First-principles data

Calculations on a neutral P vacancy (site 2 of 5) in Ga3Al3P5As in P1 (24-atom cell, from the pure elements) with GGA-PBE yield a formation enthalpy of 3.13 eV.

Calculations on Sb substituting for Pb (site 2 of 2) in Pb3SnTe4 in P4/mmm (1 in 12) with RPBE (remark: doubtful: it includes the strain energy of another functional's geometry) yield an energy of substitution of 1.40 eV.

Calculations on ditantalum pentoxide in Cmmm, no. 65 with PBE0@PBE yield a theoretical maximum bandgap in the neighbourhood of the Fermi energy of 4.675 eV and a theoretical HOMO-LUMO gap of 4.675 eV. When Ta2O5 (phase not stated) is measured, the band gap is 3.9 eV.

With PET-OMAD-S (machine-learned potential), we obtain for GaYN<sub>2</sub> in P3m1, no. 156 an average volume per atom of 14.6 Å³ per atom.

With PBE+D3(BJ), we obtain for Mo4SSe7 in Pm a cell length a of 5.643 Å, a cell length b of 3.259 Å and a unit-cell edge length c of 12.65 Å.

With r2SCAN+D3(BJ), we obtain for an atomically thin sheet of ordered Hf<sub>0.75</sub>Ti<sub>0.25</sub>S<sub>2</sub> in P2/m, no. 10 (2-layer slab) a CBM depth below vacuum of 5.50 eV.

With GGA-PBE, we obtain for the point defect I<sub>S</sub> (next to 6 Mg) in Mg<sub>2</sub>Cd<sub>4</sub>S<sub>3</sub>Se<sub>3</sub> in P-3m1, no. 164 (1 of 9 replaced) an electronic density of states near the Fermi level (within about 0.4 eV) of 0.055 states/eV per atom.

Calculations on the (100) surface of WRuN in P4/nmm (4.2 Å film) with GGA-PBEsol yield an E<sub>surf</sub> of 2.45 J/m².

With PBE+D3(BJ), we obtain for an atomically thin sheet of cadmium difluoride an ionization potential of 8.92 eV.

Calculations on Co<sub>6</sub>MgSi<sub>2</sub>Ge<sub>4</sub> in P-6m2, no. 187 with r²SCAN yield an electronic density of states near the Fermi level (within about 0.4 eV) of 0.410 states/eV per atom.

With PBE+D3, we obtain for the (100) surface of Ga2PSb in Pmn21 (8.3 Å film) a CBM depth below vacuum of 3.78 eV.

With rSCAN, we obtain for the point defect W<sub>Nb</sub> in NbZrC<sub>2</sub> in R-3m, no. 166 (1 of 7 replaced) an electronic density of states near the Fermi level (within about 0.4 eV) of 0.295 states/eV per atom.

Calculations on ThY in P4/mmm, no. 123 with r²SCAN yield an average volume per atom of 32.4 Å³ per atom.

Calculations on a sheet of Mg2SnBr6 in C2/m (1 layer) with HSE06@PBE yield a theoretical E<sub>g</sub> of 3.66 eV.

Calculations on the (11-20) surface of InBP2 in P3m1 (7.2 Å film) with r²SCAN yield a theoretical E<sub>g</sub> (direct) of 1.224 eV.

With PET-OMat-S (machine-learned potential), we obtain for the neutral point defect Vac<sub>Nb</sub> (next to 3 C and 3 N) in Nb<sub>3</sub>CN<sub>2</sub> in P-6m2, no. 187 (24-atom supercell, elemental reference states) a formation enthalpy of 5.04 eV.